Simulation summary

tetragonal ScB4 in P4/mbm, tetragonal by r²SCAN => G 106 GPa, E 266 GPa
orthorhombic Al4As2S3 in Pca21, orthorhombic by r²SCAN => G 31 GPa, E 76 GPa